Computed values

Si(111):H (1 H per top Si), etch step (*Si)GeBr3 + HCl(g) → *SiH + GeBr3Cl(g) (HCl breaking the last Ge-Si back bond), computational cell spanning 1.15 nm² in the surface plane / r²SCAN+rVV10 / length of the new Si-H bond in the product: 1.50 Å